| Compound | Case | Functional | Remark | min E_seg vs. substitutional solute in bulk Al3Sc (E_seg < 0: segregation favored) [eV] |
|---|---|---|---|---|
| Mn substituting for Sc at the Σ5 (310)[001] symmetric tilt grain boundary in L12 Al3Sc | one solute atom per 1.06 nm² | PBEsol | not checked against measurements | -0.41 |